Calculations on a (10-10) film of Ag-In compound Ag$_3$In (about 8 Å thick, with Au for the outermost In) with r2SCAN meta-GGA (remark: doubtful) yield a DOS within ~0.2 eV of E$_F$ of 0.309 states/eV per atom.

Calculations on a (001)-oriented GeNiPdSi surface (space group P2$_1$) (11.1 Å film) with DFT (PBEsol) yield a DOS within ~0.2 eV of E$_F$ of 0.516 states/eV per atom.

Calculations on a sheet of NbScSe$_2$Te$_2$ (space group Pmn2$_1$) (2 layers) with optB88-vdW (remark: doubtful) yield a DOS within ~0.2 eV of E$_F$ of 0.320 states/eV per atom.

Calculations on a (11$\bar{2}$0)-oriented ordered Hf$_{0.5}$Ti$_{0.5}$Si surface (space group R$\bar{3}$m) (5.7 Å film) with DFT (PBEsol) yield a DOS within ~0.2 eV of E$_F$ of 0.823 states/eV per atom.

With DFT (PBE), we obtain for a (010) film of Zn-Al compound Zn$_2$Al$_3$ (about 14 Å thick ({110} on the underlying cubic axes), with Ga for the outermost Al) (remark: doubtful) a DOS within ~0.2 eV of E$_F$ of 0.389 states/eV per atom.

Calculations on the (11-20) surface of delafossite PdCoO2 (space group R-3m) (8.4 Å film) with DFT (PBEsol) yield a DOS within ~0.2 eV of E$_F$ of 0.511 states/eV per atom.

Calculations on a (001)-oriented pyrite-type CoSe$_2$ surface (8.8 Å film) with DFT (PBE) yield a DOS within ~0.2 eV of E$_F$ of 0.482 states/eV per atom, a spin polarisation near the Fermi level of -6.91 % and a largest atomic spin magnetic moment of 0.713 Bohr magnetons.

With DFT (PBEsol), we obtain for the (11$\bar{2}$0) facet of WN (tungsten nitride) (space group P6$_3$mc) (5.8 Å film) (remark: doubtful) a DOS within ~0.2 eV of E$_F$ of 0.167 states/eV per atom.

Calculations on a (110)-oriented D1a MoNi$_4$ surface (12.2 Å film) with DFT (PBE) yield a DOS within ~0.2 eV of E$_F$ of 1.192 states/eV per atom.

With r2SCAN+D3(BJ), we obtain for BaCu2Ga (space group R-3m) a DOS within ~0.2 eV of E$_F$ of 0.470 states/eV per atom and a mean carrier speed at the Fermi energy of 6.121 10⁵ m/s.

Calculations on NiAs-type CrTe with DFT-LDA yield a DOS within ~0.2 eV of E$_F$ of 0.637 states/eV per atom, a mean carrier speed at the Fermi energy of 3.771 10⁵ m/s, a spin polarisation near the Fermi level of 37.71 % and a largest atomic spin magnetic moment of 3.837 Bohr magnetons. In experiments on it, the ordered moment is 2.45 μB (NiAs type, for Cr).

Calculations on a (11$\bar{2}$0)-oriented AlCZr$_2$ MAX phase surface (space group P6$_3$/mmc) (4.9 Å film) with DFT (PBE) yield a DOS within ~0.2 eV of E$_F$ of 0.823 states/eV per atom.

Calculations on LiBi (space group P4/mmm) with rSCAN (remark: doubtful) yield a DOS within ~0.2 eV of E$_F$ of 0.302 states/eV per atom.

Calculations on a (111)-oriented fluorite-type AuGa$_2$ surface (3.6 Å film) with DFT (PBE) (remark: doubtful) yield a DOS within ~0.2 eV of E$_F$ of 0.362 states/eV per atom.

With DFT (PBE), we obtain for the (110) surface of LiTiO2 (space group P4/mmm) (4.2 Å film) a DOS within ~0.2 eV of E$_F$ of 0.356 states/eV per atom.

Calculations on the (001) facet of Ni-Bi compound NiBi$_2$ (space group C2/m) (10.9 Å film) with DFT-LDA yield a DOS within ~0.2 eV of E$_F$ of 0.532 states/eV per atom.